At the PBE+D3(BJ) level, Bi$_2$Sb$_4$Se$_6$Te$_3$ (C2/m, monoclinic) shows a mean spacing of the layers of 9.588 Å.
At the rev-vdW-DF2 level, Sn3S2 (P21/m) shows a mean spacing of the layers of 6.332 Å.
At the rev-vdW-DF2 level, ZrTi$_2$SnS$_8$ (P2, monoclinic) shows a mean spacing of the layers of 5.750 Å.
At the PBE+D3(BJ) level, Bi$_3$SbTe$_6$ (Cm, monoclinic) shows a mean spacing of the layers of 10.07 Å.
According to PBE+D3(BJ), BiGaTa$_2$Se$_8$ (P2, monoclinic) has a mean spacing of the layers of 5.864 Å.
At the PBE+D3(BJ) level, ordered Hf$_{0.5}$Zr$_{0.5}$Se$_2$ (C2/m, monoclinic) shows a mean spacing of the layers of 6.051 Å.
At the r2SCAN+D3(BJ) level, Hf2Sn2S3Se5 (Cm) shows a mean spacing of the layers of 6.149 Å.
At the PBE+D3(BJ) level, W$_3$S$_5$Se (Cm, monoclinic) shows a mean spacing of the layers of 6.104 Å.
At the PBE+D3(BJ) level, ordered InSe$_{0.5}$S$_{0.5}$ (Cm, monoclinic) shows a mean spacing of the layers of 8.186 Å.
According to r2SCAN+D3(BJ), In$_6$Se$_5$S (Cm, monoclinic) has a mean spacing of the layers of 8.399 Å.
At the r2SCAN+D3(BJ) level, SnSSe (Cm) shows a mean spacing of the layers of 6.123 Å.
According to PBE+D3(BJ), VSnS$_3$Se (Cm, monoclinic) has a mean spacing of the layers of 5.604 Å.